Simulation summary

| formula | symmetry | theory | theoretical G0W0+SOC direct band gap [eV] | theoretical energy difference between the lowest direct and fundamental quasiparticle gaps (G₀W₀ including spin–orbit coupling) [eV] |
|---|---|---|---|---|
| orthorhombic AsPSnZn | I2_12_12_1 | G0W0@r2SCAN (with r2SCAN's spin-orbit coupling added) | 1.15 | 0.00 |
| Mg2CdZnS4 | I-42m | G0W0@r2SCAN (with r2SCAN's spin-orbit coupling added) | 4.10 | 0.00 |
| cation-ordered orthorhombic zinc titanium nitride | - | G0W0@r2SCAN (with r2SCAN's spin-orbit coupling added) | 4.03 | 0.42 |
| iridarsenite (iridium diarsenide) | P2_1/c | G0W0@r2SCAN (with r2SCAN's spin-orbit coupling added) | 1.52 | 0.35 |
| triclinic AsIn3Se4Zn | P1 | G0W0@r2SCAN (with r2SCAN's spin-orbit coupling added) | 1.80 | 0.00 |
| monoclinic BBaS3 | P2_1/c | G0W0@r2SCAN (with r2SCAN's spin-orbit coupling added) | 4.37 | 0.07 |
| Sc2Se2S | Fddd | G0W0@r2SCAN (with r2SCAN's spin-orbit coupling added) | 1.95 | 0.03 |
| HgRe2O8 | P-3m1 | G0W0@r2SCAN (with r2SCAN's spin-orbit coupling added) | 5.75 | 0.28 |
| orthorhombic strontium hafnium oxide | Pnma | G0W0@r2SCAN (with r2SCAN's spin-orbit coupling added) | 6.47 | 0.00 |
| CaGa2As2 | R-3m | G0W0@r2SCAN (with r2SCAN's spin-orbit coupling added) | 0.56 | 0.02 |
| orthorhombic sodium tetrachloroindate | Pbcn | G0W0@r2SCAN (with r2SCAN's spin-orbit coupling added) | 6.24 | 0.00 |
| monoclinic Bi3LaS6 | P2_1/m | G0W0@r2SCAN (with r2SCAN's spin-orbit coupling added) | 1.56 | 0.14 |
| MgHgSeS | R3m | G0W0@r2SCAN (with r2SCAN's spin-orbit coupling added) | 1.39 | 0.00 |
| orthorhombic AlBi3S6 | Cmc2_1 | G0W0@r2SCAN (with r2SCAN's spin-orbit coupling added) | 1.79 | 0.15 |
| rhombohedral ordered MgSe0.2S0.8 | R-3m | G0W0@r2SCAN (with r2SCAN's spin-orbit coupling added) | 4.62 | 0.88 |
| monoclinic As2Se2Te | C2/m | G0W0@r2SCAN (with r2SCAN's spin-orbit coupling added) | 1.10 | 0.13 |
| monoclinic potassium hydrogen pyrosulfate | P2_1/c | G0W0@r2SCAN | 9.75 | 0.02 |
| tetragonal ordered Mg0.5Hg0.25Cd0.25Te | I-42m | G0W0@r2SCAN (with r2SCAN's spin-orbit coupling added) | 1.95 | 0.00 |
| ZnSiF6 | R-3 | G0W0@r2SCAN (with r2SCAN's spin-orbit coupling added) | 11.60 | 0.24 |
| Al4As2O9 | Pbam | G0W0@r2SCAN (with r2SCAN's spin-orbit coupling added) | 6.55 | 0.09 |
| epsilon-molybdic oxide | - | G0W0@r2SCAN (with r2SCAN's spin-orbit coupling added) | 4.61 | 0.94 |
| orthorhombic cesium tetrafluorooxovanadate(V) | Pnma | G0W0@r2SCAN (with r2SCAN's spin-orbit coupling added) | 7.13 | 0.00 |
| hexagonal Ba3O9Sb2Zn | P6_3/mmc | G0W0@r2SCAN (with r2SCAN's spin-orbit coupling added) | 4.63 | 0.00 |
| Ruddlesden-Popper Ba2O4Zr | - | G0W0@r2SCAN (with r2SCAN's spin-orbit coupling added) | 5.36 | 0.16 |